compound & symmetry & system & method & remark & result \\
\hline
bare Ru(0001) & - & reaction [C2H5O]* + Hf(NEtMe)4 → NEtMe* + [C2H5O]Hf(NEtMe)3 (Hf(NEtMe)4 = tetrakis(ethylmethylamido)hafnium) at a full inhibitor layer of ethanol (bound by EtOH → C2H5O* + ½ H2; 5.7 per nm²), less one molecule per cell,, 1.57 nm² cell & optB88-vdW//r²SCAN+rVV10 & not checked against measurements & ΔEr for forming the adsorbed products from the non-interacting reactants -0.57 eV \\
Cu₂Mg & Fd3̄m, #227 & after r2SCAN structural relaxation & r²SCAN + Boltzmann transport with a constant mean free path & not checked against measurements & transverse orbital magnetoresistance ratio averaged over three axes for field times mean free path of 100 T nm 3.1 %; transverse orbital magnetoresistance ratio averaged over three axes for field times mean free path of 1000 T nm 53 %; orbital LMR at B × MFP = 100 T nm (mean of three axes) 1.3 %; orbital LMR at B × MFP = 1000 T nm (mean of three axes) 23 % \\
amorphous InGaZnO₄ with a low mass density of 5.53 g cm⁻³ & - & In atom (with a share of the trapped electrons; neighbours O at 2.07, 2.22, 2.32, 2.58 and 2.60 Å; nearest metal Ga at 2.69 Å; 1.82 Å from the defect) at an O vacancy (charge 0; the missing O was bonded to 2 In and 1 Ga; nearest metals Ga at 1.2 Å, In at 1.8 Å, In at 2.6 Å, Ga at 3.3 Å and Zn at 3.6 Å) & HSE06 on r²SCAN geometries & such values missed their lab check, which had only other elements; a learned potential made the glass & ¹¹⁵In C_Q -403 MHz; asymmetry parameter of the nuclear quadrupole interaction 0.64 \\
Si dangling bond (backed by two Si and one O) with added F near the interface of HfO2/SiO2 on Si(001) & - & in the silicon, 0.6 Å away from interface 1 with SiO₂, top (001) face & DFT-HSE06 & one site in one model; the site was built around H, so may be tight; a lower structure may be missing; not checked against measurements & binding energy of F relative to a free F atom (positive if bound), charge state 0 before and after binding 5.97 eV; binding energy Eb with respect to a free F atom (EF at the Si VBM, Eb > 0 if bound) 5.56 eV; binding energy relative to an isolated F atom with the Fermi level at Si midgap (positive = bound) 5.97 eV; BE relative to gas-phase atomic F (EC − EF = 0 in Si, positive = favorable binding) 5.97 eV \\
tungsten disilicide & I4/mmm, #139 & off-center O on the W site & LAK + defect scattering theory & not checked against measurements; only the initial slope, as a whole at.% may add far less & average residual resistivity per at.% over crystal directions, dilute limit 67.9 μΩ cm per at.% \\
4H-silicon carbide & - & Au incorporated on the Si sublattice, 4H, Si(h) site, charge state -1, 2 unpaired electrons, free-carrier scattering neglected, defect concentration 1×10²⁰ cm⁻³ & HSE06 (partly with r²SCAN force constants) + T-matrix and Boltzmann transport & the same calculation in r2SCAN missed its lab check on dopants that give free carriers; the defect's scattering is probably a little low; leaves out scattering by the defect's spin or reorientation; from a small supercell, whose images affect the defect strongly; the force constants are rough & average phonon-defect scattering rate at 2 THz due to force-constant changes only 2.4 ns⁻¹; average phonon-defect scattering rate at 3 THz due to force-constant changes only 18 ns⁻¹; average phonon-defect scattering rate at 4 THz due to force-constant changes only 110 ns⁻¹; average phonon-defect scattering rate at 6 THz due to force-constant changes only 280 ns⁻¹; average phonon-defect scattering rate at 8 THz due to force-constant changes only 170 ns⁻¹; average phonon-defect scattering rate at 12 THz due to force-constant changes only 110 ns⁻¹ \\
amorphous oxide of In and Ga in the atomic ratio 3:1 & - & O atom (neighbours In at 2.07 Å (which has 6 O), In at 2.10 Å (6 O), In at 2.10 Å (5 O); 2.62 Å from the defect) at interstitial H (charge -1; as H on metal; nearest metals In at 1.8 Å, In at 2.1 Å, In at 3.1 Å, In at 3.5 Å and In at 3.7 Å) & HSE06 ΔSCF on r²SCAN geometries & not checked against measurements; a learned potential made the glass; usually not the lowest form at this charge; without the cell's charged background, about 0.2 eV higher per unit of positive charge & O 1s binding energy relative to the average for oxygen in the defect-free film -0.78 eV \\
silicon & Fd3̄m, #227 & ordered alloy with germanium at a site fraction x = 1/8 on the silicon sublattice, neutral Si₇Ge supercell, space group P4̄3m, uniaxial tension along [111], all other stress components relaxed & DFT-r2SCAN & - & Cauchy stress at 15% tensile strain 19.9 GPa; Cauchy stress at 17.5% tensile strain 20.5 GPa; Cauchy stress at 18.8% tensile strain 20.5 GPa; Cauchy stress at 20% tensile strain 20.5 GPa; Cauchy stress at 21.2% tensile strain 20.1 GPa; Cauchy stress at 22.5% tensile strain 19.5 GPa \\
(101) surface of α-cristobalite SiO₂ with a single-silanol density of 4.9 nm⁻² & - & C atom (in a molecule with no bond to the surface; bonded to H, O and C) of intact adsorbed benzaldehyde, at a coverage of 0.61/nm² & r²SCAN ΔSCF on r²SCAN+rVV10 geometries & not checked against measurements & initial-state part of the C 1s shift (relative to C bonded to H, O and C in gaseous benzaldehyde) 1.19 eV \\
tungsten & Im3̄m, #229 & fully relaxed (110)[11̄0] shear deformation & RPBE & the same calculation in r2SCAN missed its lab check & τ_ideal (true shear stress, first peak) 17.9 GPa \\
gaseous RuCl2Br2⁻ & - & quartet, anion of: dibromodichlororuthenium & ωB97X-D3(BJ) & - & Hirshfeld charge on Ru 0.34 e; Hirshfeld charge per Cl atom -0.34 e; Hirshfeld charge per Br atom -0.33 e; Hirshfeld spin population ρ_spin(Ru) 2.45; unpaired spin population on each chlorine from Hirshfeld analysis 0.14; unpaired spin population on each bromine from Hirshfeld analysis 0.13 \\
nickel & Fm3̄m, #225 & solute element Ag at the (111)-oriented free surface, non-reconstructed (557) slab, (100)-type close-packed steps, terraces 12.0 Å across, Ag_ad in a terrace hcp site, line density 1/(7.3 Å) parallel to the step & DFT-PBEsol & - & atomic magnetic moment of silver 0.0 μB \\
gas-phase dissociation Zr(NMe2)(OH)3 → Zr(NMe2)(OH)2 + OH & - & - & PBE0-D3(BJ)//ωB97X-D3(BJ) & not checked against measurements & bond dissociation energy at 0 K 5.17 eV \\
Rh_i in amorphous Al₂O₃ & - & q = +1 e, averaged over the simulation cells & HSE06 on r²SCAN geometries & not checked against measurements; a learned potential made the glass; an electronic state is unsure; a lower path may be missing & migration barrier over 10 Å from the lowest-energy site 2.78 eV \\
aluminum nitride & P6₃mc, #186 & wurtzite, uniaxial strain perpendicular to the (0001) plane, in-plane lattice parameters fixed & RPBE & - & Cauchy stress at 1.2% tensile strain 4.12 GPa; Cauchy stress at 3% tensile strain 10.2 GPa; Cauchy stress at 6% tensile strain 19.6 GPa; Cauchy stress at 9% tensile strain 27.4 GPa; Cauchy stress at 12% tensile strain 32.9 GPa; Cauchy stress at 15% tensile strain 34.3 GPa \\
gas-phase reaction ScCl2(OSiMe3) → ScCl2 + OSiMe3 & - & - & r²SCAN-D4//PBE0-D3(BJ) & not checked against measurements & bond dissociation enthalpy (BDE) at 298 K 544.0 kJ mol⁻¹ \\